First-principles data

We ran r2SCAN on Ga3AlP4 (Cm) and found that its lowest ω_opt(Γ) (< 0 if imaginary) is 79.07 1/cm.

We ran PBEsol on SrGeF6 (Fm-3m) (+2.4% biaxial strain in the (111) plane, other dimensions held) and found that its lowest ω_opt(Γ) (< 0 if imaginary) is 49.49 1/cm, its mean electronic dielectric constant ε_∞ is 1.851, its directionally averaged long-wavelength refractive index is 1.361 and its birefringence (n_e − n_o) is -0.004.

We ran PBEsol on Mg2CdZn2O5 (R3m) and found that its lowest ω_opt(Γ) (< 0 if imaginary) is 43.44 1/cm.

We ran PET-OMAD-S (machine-learned potential) on Li3YSc2S3Te3 (P31m) (+0.8% biaxial strain in the (10-10) plane) and found that its lowest ω_opt(Γ) (< 0 if imaginary) is 61.65 1/cm.

We ran r2SCAN on CaYAgSe3 (Cmcm) and found that its lowest ω_opt(Γ) (< 0 if imaginary) is 41.26 1/cm.

We ran PBEsol on monoclinic Hg2Pd3 (C2/m) and found that its lowest ω_opt(Γ) (< 0 if imaginary) is 88.72 1/cm.

We ran MACE-MPA-0 (machine-learned potential) on tetragonal MgNi2Al (P4/mmm) and found that its lowest ω_opt(Γ) (< 0 if imaginary) is 142.8 1/cm.

We ran HSE06 on NbCoMo4 (Cmm2) (+2.4% biaxial strain in the (001) plane) and found that its lowest ω_opt(Γ) (< 0 if imaginary) is -63.88 1/cm.

We ran HSE06 on InYScAl (F-43m) and found that its lowest ω_opt(Γ) (< 0 if imaginary) is 152.7 1/cm.

We ran r2SCAN on cubic HfPtSi (F-43m) (at 10 GPa) and found that its lowest ω_opt(Γ) (< 0 if imaginary) is 201.6 1/cm, its Tr(κ_L)/3 at 300 K is 36.58 W m⁻¹ K⁻¹ and its orientation-averaged phonon thermal conductivity at 300 K for isotopically pure material is 38.04 W m⁻¹ K⁻¹.

When cubic CuBC4N4 (P-43m) (ε_biax = +1.2% in the (111) plane) is calculated with r2SCAN, the lowest ω_opt(Γ) (< 0 if imaginary) is 85.54 1/cm, the mean electronic dielectric constant ε_∞ is 3.107, the directionally averaged long-wavelength refractive index is 1.763 and the birefringence (n_e − n_o) is -0.017.

When hexagonal LaFCl2 (P6_3/mmc) is calculated with rVV10, the lowest ω_opt(Γ) (< 0 if imaginary) is 25.49 1/cm.

We ran PBEsol on MgCdHg2Se4 (I-42m) (-0.8% uniaxial strain along [100]) and found that its lowest ω_opt(Γ) (< 0 if imaginary) is 23.23 1/cm.

When trigonal B6P2AsSb3 (P3m1) is calculated with PET-OMat-S (machine-learned potential), the lowest ω_opt(Γ) (< 0 if imaginary) is 65.30 1/cm, the Tr(κ_L)/3 at 300 K is 103.4 W m⁻¹ K⁻¹, the κ_L (⊥ c, 300 K) is 136.7 W m⁻¹ K⁻¹, the κ_L along the c axis at 300 K is 36.70 W m⁻¹ K⁻¹ and the orientation-averaged phonon thermal conductivity at 300 K for isotopically pure material is 120.0 W m⁻¹ K⁻¹.

When trigonal RbK3Na2As2 (P3m1) is calculated with MACE-MPA-0 (machine-learned potential), the lowest ω_opt(Γ) (< 0 if imaginary) is 49.95 1/cm.

We ran r2SCAN on tetragonal Cu2GaAlSe4 (I-4) (with the lattice vectors of Cu2GaAlS4) and found that its lowest ω_opt(Γ) (< 0 if imaginary) is 32.45 1/cm, its mean electronic dielectric constant ε_∞ is 7.686 and its directionally averaged long-wavelength refractive index is 2.772. Measurements on unstrained CuAl0.5Ga0.5Se2 (alloy, I-42d) find an electronic permittivity of 5.44 (single crystal, along c, from reflectivity at 3000-4000 cm-1, infrared reflectivity).

We ran HSE06 on trigonal Ni2AuSn2 (P3m1) (at 9 GPa) and found that its lowest ω_opt(Γ) (< 0 if imaginary) is 84.67 1/cm.

When tetragonal Ba3BeN2O (P4/mmm) is calculated with PBEsol, the lowest ω_opt(Γ) (< 0 if imaginary) is -43.27 1/cm.

We ran MACE-MPA-0 (machine-learned potential) on tetragonal Ba10CaLa (I4/mmm) and found that its lowest ω_opt(Γ) (< 0 if imaginary) is 27.79 1/cm.

When ZrAgGe2 (P4/nmm) is calculated with HSE06, the lowest ω_opt(Γ) (< 0 if imaginary) is 77.22 1/cm.

When hexagonal diamond Si (under uniaxial strain of +1% in the [0001] direction, other dimensions fixed) is calculated with modified Tersoff (force field), the lowest ω_opt(Γ) (< 0 if imaginary) is 186.4 1/cm.

When monoclinic Hf2TiS5Se (Cm) (+1.5% uniaxial strain parallel to [100]) is calculated with r²SCAN+D3(BJ), the lowest ω_opt(Γ) (< 0 if imaginary) is 20.48 1/cm.

We ran r2SCAN on monoclinic SnGeSi4 (Cm) and found that its lowest ω_opt(Γ) (< 0 if imaginary) is 88.25 1/cm, its Tr(κ_L)/3 at 300 K is 34.99 W m⁻¹ K⁻¹ and its orientation-averaged phonon thermal conductivity at 300 K for isotopically pure material is 38.67 W m⁻¹ K⁻¹.

When In3Al4P4As3 (R3m) is calculated with PET-OMat-S (machine-learned potential), the lowest ω_opt(Γ) (< 0 if imaginary) is 32.86 1/cm.